Within LC-ωPBE+SOC, K3Au3P2 (#166) is found to have a computed band gap of 5.33 eV.
ScNi4Ag (#216) was studied in DFT-HSE06, where its computed band gap equals 0.00 eV.
MgLaNiSi2 (I-4m2) was studied in PBEsol+DMFT, where its computed band gap equals 0.00 eV.
Within DFT-r2SCAN, Cs2SnBrCl3I2 (Fmm2) is found to have a computed band gap of 1.48 eV.
Within r²SCANh+SOC, Ra2LuBiO6 (#12) (lattice parameters set to Ra2LaBiO6 values) is found to have a computed band gap of 2.19 eV.
Within DFT-HSE06, thortveitite (scandium pyrosilicate) (ε_biax = +2.4% in the (001) plane, all other strains zero) is found to have a computed band gap of 6.11 eV.
MnAl5 (#189) was studied in MN12-SX, where its computed band gap equals 0.00 eV.
Within LMBJ, LiRbTe (#216) is found to have a computed band gap of 3.48 eV.
Within HSEsol, InGa2Al3Sb6 (#156) (under 1 GPa) is found to have a computed band gap of 0.85 eV.
Within r²SCAN0, SrPbSSe (P4/mmm) is found to have a computed band gap of 2.28 eV.
RbMgAgTe2 (I-4m2) was studied in TASK, where its computed band gap equals 3.18 eV.
BaSr (#164) was studied in HSE03+SOC, where its computed band gap equals 0.00 eV.
W2VSi2C5 (#156) was studied in DFT-HSE06, where its computed band gap equals 0.00 eV.
Cs2NaAlF6 (#225) was studied in DFT-r2SCAN, where its computed band gap equals 8.00 eV.
WFe3Si2 (#123) was studied in DFT-r2SCAN, where its computed band gap equals 0.00 eV.
Within DFT-HSE06, MgNi3Ag2 (#164) (lattice parameters set to MgPd3Ag2 values) is found to have a computed band gap of 0.00 eV.